DFT results

r²SCAN+rVV10 gives Al3Sc(111) on RuB2(110) (ruthenium diboride structure) (remark: this method failed its lab check) an ideal work of separation (W_sep) of 3.27 J/m^2, an interfacial work of adhesion (bounded above by 2γ of the metal) of 3.00 J/m^2 and a contact angle θ of 0 °.